DFT results

1. GaInAsSb [P3m1]: DFT (LDA) a 4.261 Å, c-axis lattice parameter 7.028 Å, density 5.728 g/cm³, average distance from each atom to its closest neighbor 2.530 Å
2. PbSi7C8 [P3m1]: DFT (LDA) a 3.135 Å, c-axis lattice parameter 20.69 Å, density 4.713 g/cm³, average distance from each atom to its closest neighbor 1.888 Å, shortest Si nearest-neighbour distance 1.820 Å, longest center-to-vertex distance in the Si coordination polyhedron 1.913 Å